cadmium germanium diphosphide chalcopyrite(110) surface
functional: r²SCAN+rVV10
valence band maximum below the vacuum level: 5.61 eV

Rb$_{2}$GeSe$_{3}$(11$\bar{1}$) surface (C2/m, #12)
functional: r²SCAN+rVV10
valence band maximum below the vacuum level: 4.62 eV

beta-sodium aluminum dioxide(110) surface
functional: r²SCAN+rVV10
valence band maximum below the vacuum level: 4.00 eV

BeSiP2 (I-42d), (110) surface
functional: r²SCAN
valence band maximum below the vacuum level: 5.84 eV